Calculated properties

gallium zinc oxide (amorphous, 1 Ga per 1 Zn), Zn atom (bonded to 5 O at 1.96 to 2.21 Å), defect-free, melt-quenched sample 3 | LAK on r2SCAN geometries (remark: such values missed their lab check; a learned potential made the glass) | electric quadrupole interaction constant C_Q(⁶⁷Zn): -13.2 MHz
product complex of the gas-phase protolysis Rh(C2H4)2(acac) + HBr → Rh(C2H4)2Br + Hacac, singlet; Hacac: acetylacetone (enol), acac: acetylacetonate | ωB97M-V//ωB97X-D3(BJ) (remark: not checked against measurements) | 298 K enthalpy referenced to the isolated reactants: -57.8 kJ/mol
Hf on W's site in amorphous W2C, mean over sites | r²SCAN (remark: a learned potential made the glass) | Bader charge on the Hf atom: 1.58 e | volume of the Bader basin of Hf: 12.2 Å3 | atomic magnetic moment of Hf: 0 μ_B | nearest-neighbor distance of Hf: 2.27 angstrom
MoH adsorbed on tetragonal MoSi<sub>2</sub>(110) with mixed Mo/Si termination | rev-vdW-DF2 (remark: this method missed its lab check) | formation energy referenced to solid molybdenum and H<sub>2</sub> gas: 1.35 eV
reaction Si2H6* → SiH3SiH2* + H* on Si-terminated IrSi(011) (axes b < a < c) precovered with 4.4 PF3 per nm², in-plane cell area 1.57 nm² | r2SCAN+rVV10//rev-vdW-DF2 (remark: the same calculation in rev-vdW-DF2 missed its lab check on clean surfaces' barriers; the surface itself rearranges; a bond is so stretched that an adsorbate may be little more than its pieces; the saddle has no imaginary mode on a rigid slab) | reverse barrier height, E<sub>b</sub>,rev, from products at infinite separation on the surface: 1.10 eV
gallium zinc oxide (amorphous, 1 Ga per 5 Zn), O atom (bonded to 1 Ga and 3 Zn; 3.27 Å from the defect) at an O vacancy (charge 0; the missing O was bonded to 1 Ga and 3 Zn; nearest metals Zn at 1.4 Å, Zn at 1.8 Å, Zn at 1.9 Å, Ga at 3.0 Å and Zn at 3.4 Å) | r²SCAN (remark: not checked against measurements; a learned potential made the glass; includes a lasting rearrangement of the glass; with the core hole its sign may differ) | initial-state O 1s core-level binding energy shift relative to the O average in the defect-free film: 0.40 eV | initial-state chemical shift of the O 1s XPS binding energy from the same atom's defect-free value: -0.22 eV
4H-CSi, (F<sub>C</sub>–P<sub>C</sub>) defect complex, 4H polytype, charge +1, spin 1/2, on the quasi-cubic site of C and the quasi-cubic site of C, about C1 symmetry, nucleus: C with 4 Si at 1.87 to 1.89 Å, 4.98 Å from the atom with the most spin | r2SCAN on HSE06 geometries | N↑ − N↓ in the atom's Voronoi cell: 0.028 electrons
NH on Rh(100) | RPBE//rev-vdW-DF2 (remark: the same calculation in rev-vdW-DF2 missed its lab check) | formation energy relative to NH<sub>3</sub>(g) and H<sub>2</sub>(g): 0.10 eV
initially bare Si-Co-Si-trilayer-terminated CoSi<sub>2</sub>(111) after adsorption of 8.2 N per nm², reaction 1/2 N2(g) → N(surface), surface area of 1.10 nm² per cell | rev-vdW-DF2//r2SCAN+rVV10 (remark: not checked against measurements; a rebuilt layer, which a real surface needn't reach) | mean reaction energy between zero coverage and this coverage: -0.96 eV | average reaction energy from 3.6 per nm² to this coverage: -1.50 eV
zinc-blende GaP (F-43m, cubic), (N<sub>P</sub>–S<sub>P</sub>) defect complex, charge 0, spin 1/2, about Cs symmetry, nucleus: Ga with 1 N at 2.03 Å and 3 P at 2.39 to 2.42 Å, 3.28 Å from the atom with the most spin, mean of 2 alike | PBEsol on HSE06 geometries (remark: this charge is never the stable one) | N↑ − N↓ in the atom's Voronoi cell: 0.033 electrons
hafnium zirconium oxide (HfZrO<sub>4</sub>) (Pc, monoclinic), (F<sub>O</sub>–Y<sub>Hf</sub>) defect complex, polar orthorhombic phase, Hf and Zr in alternate (001) planes, charge +1, spin 1/2, on the O site with 2 Hf and 1 Zr at a mean 2.11 Å, about C1 symmetry, nucleus: F with 1 Y at 2.20 Å, 1 Zr at 2.21 Å, 1 Hf at 2.23 Å and 1 O at 2.41 Å, part of the defect, 3.17 Å from the atom with the most spin | HSE06 (remark: a lower, rearranged state exists; in a test radical the isotropic part was over 25% off the all-electron value) | principal value of A(¹⁹F) with the smallest magnitude: 1.76 MHz | principal fluorine-19 hyperfine coupling of intermediate magnitude: -1.87 MHz | principal value of A(¹⁹F) with the largest magnitude: -3.01 MHz | core-polarization contribution to the isotropic ¹⁹F hyperfine constant: 0.04 MHz
SiOₓ (amorphous, x = 1.75, cell formula Si<sub>40</sub>O<sub>70</sub>), reaction Si-O + HCl → Si-Cl + H-O of one molecule with one Si-O bond, at a representative 1.62 Å Si–O bond, attacked Si coordinated by 4 O, leaving O by 2 Si, Si–O–Si angle 127°, before adsorption of the molecule | r2SCAN+rVV10 (remark: the glass is a bond-switching model) | Bader atomic charge Q of the attacked silicon centre: 3.26 e | q<sub>Bader</sub>(leaving O): -1.63 e
amorphous InGaZnO4 (cooled at 3 K/ps), O atom (bonded to 2 In and 1 Zn; 3.56 Å from the defect) at an O vacancy with one H 3.7 Å away (charge -1; as H on metal; the missing O was bonded to 1 In, 1 Ga and 2 Zn; the metals nearest to the vacant site are Ga at 1.2 Å, Ga at 1.7 Å, Ga at 2.8 Å, Zn at 3.0 Å and In at 3.3 Å) | r²SCAN (remark: such values missed their lab check; a learned potential made the glass; it may ionize in a larger cell; metals trap two of the electrons, and in HSE06 such forms are almost never as stable as charge +1) | oxygen-17 quadrupolar coupling C_Q: 4.49 MHz | quadrupole asymmetry parameter η: 0.30
Ir (Fm-3m, cubic), decohesion at a (111) layer of phosphorus atoms substituting for iridium, 3.91 P atoms/nm² (1 per 4 primitive surface cells), charge-neutral supercell, cleaved between atomic layers 2.22 Å apart | PBEsol on rescaled r2SCAN geometries (remark: not checked against measurements) | W<sub>sep</sub>(with P) − W<sub>sep</sub>(pure) per P atom for rigid cleavage: -1.28 eV | maximum traction under rigid separation (estimated at the r2SCAN peak-traction opening): 37.2 GPa | estimated change in peak cohesive stress (σ<sub>max</sub> − σ<sub>max</sub>,pure)/σ<sub>max</sub>,pure at the r2SCAN peak-traction opening: -16.8 %
α-cristobalite SiO2(101) with 4.9 single silanols per nm², band of the C-O stretch of O bonded to C and Hf (mixed with the Si-O stretch of O bonded to Hf and Si; the lower in wavenumber of 2 such; one mode per cell) at the reacting site after the step O-HfCl3* + iPrOH → O-HfCl2(OiPr)* + HCl (earlier: HfCl4 binds at O-H and loses Cl as HCl), 1.6 nm² cell | rev-vdW-DF2 (remark: the product may have lower forms) | mean bond distance of the stretching bonds: 1.427 angstrom
MoO2Br2 adsorbed on Mo(321) precovered with 10.8 O per nm², 1.11 nm² cell | RPBE//rev-vdW-DF2 (remark: the same calculation in rev-vdW-DF2 missed its lab check on clean surfaces; the layer rearranges into a higher form than its reference, and a lower one may exist; an adsorbed state may be short-lived; it may split as it lands) | weakening of adsorption relative to the clean surface (positive if weaker): 3.35 eV
amorphous In-Ga-Zn oxide (In:Ga:Zn = 3:2:1), O atom (neighbours Ga at 1.92 Å (which has 4 O), Ga at 1.96 Å (4 O), Ga at 1.97 Å (4 O), In at 2.45 Å (6 O); 2.22 Å from the defect) at an O vacancy (charge +2; the missing O was bonded to 1 In and 2 Ga; nearest metals Ga at 1.9 Å, Ga at 2.1 Å, In at 2.1 Å, In at 3.3 Å and Ga at 3.5 Å), 1 eV broadening, energy scale calibrated to ZnO's measured peak | r2SCAN with a full core hole (remark: such values missed their lab check; a learned potential made the glass; includes a lasting rearrangement of the glass) | X-ray absorption onset E<sub>onset</sub> at the O K edge (0.25 Mb criterion): 532.68 eV | centroid energy of the O K-edge absorption spectrum between 528 and 548 eV: 538.63 eV | O K-edge XAS peak position (1st of 4 peaks): 534.6 eV | energy position of oxygen K-edge XANES peak 2 of 4: 537.0 eV | position of the 3rd of 4 oxygen K-edge X-ray absorption peaks: 543.1 eV | position of the 4th of 4 absorption peaks at the O K edge: 545.8 eV
alpha-MoTe<sub>2</sub>, Ni<sub>i</sub> | HSE06 (remark: a lower state may be missing; this method missed its lab check on levels) | zero-phonon energy for electron capture at a centre of charge +1: 0.71 eV | lattice relaxation energy for electron capture by the +1 charge state: 0.13 eV | ⟨ħω⟩ (e⁻ capture, initial q = +1): 22 meV | lower-bound Huang-Rhys factor for capture of an electron by the defect with charge +1: 6.1 | classical activation energy for non-radiative electron capture by a centre of charge +1: 0.65 eV | free-to-bound emission peak (radiative electron capture, initial q = +1): 0.58 eV
Hf<sub>0.5</sub>Zr<sub>0.5</sub>O<sub>2</sub>/SiO<sub>2</sub> (IL)/Si(001), O vacancy (charge 0; 0.1 Å into the amorphous SiO2 from the SiO2/Hf0.5Zr0.5O2 interface nearest the channel's lower face; nearest its centre are Hf at 1.9 Å, Zr at 2.0 Å and O at 2.3 Å) in a stack | PBEsol on HSE06 geometries (remark: atoms' shifts narrowly missed their lab check; one small model of the interface) | initial-state contribution to the defect-induced O 1s binding-energy shift ΔE<sub>B</sub> of an individual atom 2.8 Å from the defect center (algebraically higher of 2 distinct shifts at that distance): 0.12 eV | defect-induced O 1s XPS binding energy shift in the initial-state approximation for the one atom of the lower-valued of 2 types located 3.0 Å from the center of the defect: -0.04 eV | initial-state contribution to the defect-induced O 1s binding-energy shift ΔE<sub>B</sub> of an individual atom 3.0 Å from the defect center (algebraically higher of 2 distinct shifts at that distance): 0.04 eV | defect-induced O 1s XPS binding energy shift in the initial-state approximation for the one atom of the lower-valued of 2 types located 3.1 Å from the center of the defect: -0.01 eV | initial-state contribution to the defect-induced O 1s binding-energy shift ΔE<sub>B</sub> of an individual atom 3.1 Å from the defect center (algebraically higher of 2 distinct shifts at that distance): 0.08 eV | Si 2p ΔBE due to the defect (initial state, single atom, r = 3.3 Å from the defect centre): -0.03 eV
fluorinated rutile SnO2(110), with 9.3 F per nm², reaction Sn* + pyridine(g) → Sn(py)* (py = pyridine) at a top Sn atom (originally bonded to 5 O and 1 F), 1.29 nm² cell | RPBE//r2SCAN+rVV10 (remark: not checked against measurements; a state may be metastable; sensitive to the slab's thickness) | reaction energy of the ligand's uptake: 1.56 eV
clean rutile GeO<sub>2</sub> (110) surface, ordered monolayer of the thiol C10H5F17S (R-SH → RS* + H*, R = 1H,1H,2H,2H-perfluorodecyl, H* on a surface anion), molecules packed at 2.24 per nm², 2 to a cell | optB88-vdW on rev-vdW-DF2 geometries (remark: not checked against measurements; sensitive to the slab's thickness) | SAM formation energy per molecule vs the unfunctionalized surface and gas-phase precursor (negative if exothermic): -2.62 eV
amorphous Ga-Zn oxide (Ga:Zn = 2:1), Zn atom (bonded to 4 O; 3.43 Å from the defect) at interstitial H (charge -1; as a hydroxyl; nearest metals Ga at 2.4 Å, Zn at 2.5 Å, Ga at 2.7 Å, Zn at 2.8 Å and Ga at 2.9 Å) | HSE06 on r2SCAN geometries (remark: such values missed their lab check; a learned potential made the glass; metals trap two of the electrons; includes a lasting rearrangement of the glass) | electric quadrupole interaction constant C_Q(⁶⁷Zn): -19.0 MHz
O vacancy with added NH near the interface of SiO2 on relaxed Si0.25Ge0.75(001), d<sub>int</sub> = 0.0 Å (in a-SiO<sub>2</sub>, from interface #1) | HISS (remark: one site in one model; one charge is only metastable; the passivant doesn't stay bonded at the defect; its rebonding leaves an atom further out short of a bond; the same calculation in HSE06 missed its lab check) | 0/-1 trap level above the Si<sub>0.25</sub>Ge<sub>0.75</sub> valence band edge: 3.20 eV | 0/-2 trap level above the Si<sub>0.25</sub>Ge<sub>0.75</sub> valence band edge: 1.99 eV
the reaction SiH3Cl* → SiH3* + Cl* on Co/Si-terminated CoSi(100) precovered with 0.6 iPr-dad per nm², 1.56 nm² cell, iPr-dad: 1,4-diisopropyl-1,4-diazabutadiene | optB88-vdW//rev-vdW-DF2 (remark: the same calculation in rev-vdW-DF2 missed its lab check on clean surfaces' barriers) | reverse barrier height, E<sub>b</sub>,rev, from products at infinite separation on the surface: 0.58 eV | E<sub>TS</sub> − E(gas-phase reactant): -1.24 eV
ZrHCp2Cl adsorbed on Al-terminated D023-ZrAl3(110) | RPBE//rev-vdW-DF2 (remark: the same calculation in rev-vdW-DF2 missed its lab check; some starts fell apart, so it may be short-lived) | energy of formation from Zr(s), CH<sub>4</sub>(g), HCl(g) and H<sub>2</sub>(g): 9.09 eV
wurtzite AlN (P63mc), Hg on Al's site, charge +1, spin 1, about Cs symmetry, nucleus: N with 3 Al at 1.85 to 1.90 Å and 1 Hg at 2.11 Å, 3.52 Å from the atom with the most spin, mean of 2 alike | HSE06 | ¹⁴N principal hyperfine coupling constant (smallest in magnitude): -1.87 MHz | principal component of A(¹⁴N) with the second-largest magnitude: -3.49 MHz | ¹⁴N HFC tensor principal value of greatest magnitude: 9.14 MHz | core-polarization contribution to the ¹⁴N isotropic hyperfine coupling constant: -4.57 MHz
beta-Ga2O3 (C2/m), Al on Ga's site next to a vacancy of O, on the O site with 3 Ga neighbours at a mean 1.91 Å and the Ga site with 6 O neighbours at a mean 2.00 Å, net spin 1 μB at charge +1 and 0 μB at charge 0, in a metastable form at charge 0 | r²SCAN (remark: one charge is never the lowest (negative U); the pair isn't bound at some charges; the host also self-traps holes; such barriers missed their lab check, and real ones can be far lower) | Marcus-theory energy barrier to hole capture, initial charge 0: 0.06 eV
B1 MgO, (N<sub>O</sub>–Ti<sub>Mg</sub>) defect complex, charge +2, spin 1/2, about C2v symmetry, nucleus: Mg with 5 O at 2.06 to 2.10 Å and 1 N at 2.25 Å, 2.25 Å from the atom with the most spin | HSE06 | magnesium-25 quadrupole coupling constant eQV_zz/h: 1.29 MHz | η: 0.18 | N↑ − N↓ in the atom's Voronoi cell: -0.003 electrons | s contribution to the site's PAW-sphere spin magnetisation: -0.001 electrons | net p-electron spin within the atom's projector augmented-wave sphere: -0.001 electrons
amorphous mixed oxide of indium, gallium and zinc in the atomic proportions 1:4:1, O atom (neighbours Ga at 1.81 Å (which has 4 O), Zn at 1.88 Å (4 O), Zn at 2.05 Å (4 O); 2.63 Å from the defect) at an O vacancy (charge +2; the missing O was bonded to 2 In and 1 Ga; nearest metals In at 2.3 Å, Ga at 2.7 Å, In at 2.8 Å, Ga at 3.1 Å and Ga at 3.3 Å) | LAK on r2SCAN geometries (remark: such values missed their lab check; a learned potential made the glass) | oxygen-17 quadrupolar coupling C_Q: -4.88 MHz | quadrupole asymmetry parameter η: 0.70
gaseous Y(OH)3, name: trihydroxoyttrium | binary-encounter-Bethe (BEB) theory on G0W0 levels//ωB97X-D3(BJ) (remark: not checked against measurements) | total electron-impact ionization cross section Q<sub>ion</sub>(12 eV): 0.448 Å² | total electron-impact ionization cross section Q<sub>ion</sub>(15 eV): 1.80 Å² | total electron-impact ionization cross section Q<sub>ion</sub>(20 eV): 4.11 Å² | total electron-impact ionization cross section Q<sub>ion</sub>(30 eV): 7.12 Å² | total electron-impact ionization cross section Q<sub>ion</sub>(50 eV): 10.1 Å² | total electron-impact ionization cross section Q<sub>ion</sub>(70 eV): 11.0 Å²
clean In<sub>2</sub>O<sub>3</sub>(111) (bixbyite, space group Ia-3), Cl atom (in Cl3Hf; bonded to Hf, and to In of the surface; one of 2 alike) of reacted HfCl4 (split into Cl3Hf (on In and O) and Cl (on In)), areal coverage of 0.56 per square nanometer | HSE06 ΔSCF on r2SCAN+rVV10 geometries (remark: its lab check passed, but had no case like this; other products may be lower) | E<sub>B</sub>(Cl 2p3/2) (adsorbate-free surface E<sub>vac</sub> = 0, calibrated to one experimental line): 203.81 eV
monoclinic ZrO<sub>2</sub>(-111) hydroxylated to 4.5 bridging OH/nm², reaction O-H* + Ta(NMe2)5 → O-Ta(NMe2)4* + HNMe2 (first ligand exchange), in-plane supercell area of 1.33 nm² | HSE06-D3(BJ)//r2SCAN+rVV10 | theoretical E<sub>gap</sub> (thin slab, incl. surface states, before reaction): 5.54 eV | highest occupied level of the slab relative to the vacuum level before the reaction: -7.23 eV | lowest unoccupied orbital energy of the unreacted slab on the vacuum scale: -1.69 eV | theoretical E<sub>gap</sub> (thin slab, incl. surface states, TS): 3.33 eV | theoretical HOMO–LUMO gap of the thin slab after reaction (including surface states, any gaseous by-product removed): 3.61 eV | highest occupied level of the slab relative to the vacuum level after the reaction and removal of any gaseous product: -5.03 eV